{"formula": "Mn substituting for Cu at the coincidence interface of Al-terminated θ-CuAl2(001) with N-terminated WC-type TaN(0001)", "case": "one solute atom per 1.08 nm², matched at 3:15 surface cells, rotated by 15°, TaN strained by 0.1% and -3.7%", "xc": "r2SCAN", "remark": "not checked against measurements; an idealized interface, with no sites tried inside the TaN; the fracture surfaces are metastable; the conductor would break within itself first", "free-surface segregation energy from a substitutional site in bulk CuAl2 (negative if bound) (solute on the CuAl2 fracture surface) [eV]": -0.62}